Computed values

ruthenium (Ru) [#225], Ca replacing Ru at the coherent twin interface with (111) twin plane
functional: r²SCAN
remark: this method missed its lab check; the reference site may not be converged
change in fault energy per 1% of sites, estimated for a dilute random solid solution: 7.7 mJ/m²